Calculated properties

compound, system, functional, remark, r(O–O) [Å], highest harmonic vibrational frequency of the defect atoms (host fixed) [cm-1], mean atoms-in-molecules (AIM) charge of that oxygen [e]
interstitial molecular O2 in amorphous gallium zinc oxide (Ga:Zn = 5:1), "0 charge state, spin-triplet O2 molecule, neither O coordinated to a metal", r²SCAN, a learned potential made the glass, 1.212, 1539, -0.07